Calculated properties

bilayer of boron phosphide on WSSe (S-W-Se from the bottom) with its upper layer shifted 5/12 of the cell's long diagonal from AbA Ac stacking, sites lettered from the bottom, anions in capitals, strained to a common lattice, AbA Ba is at 1/3 by r2SCAN+rVV10 (remark: not checked against measurements) -> energy relative to AbA Ba stacking 0.48 meV per unit cell, interlayer spacing between the facing atomic planes 3.649 Å, electrostatic potential step (vacuum above minus below) 772.4 mV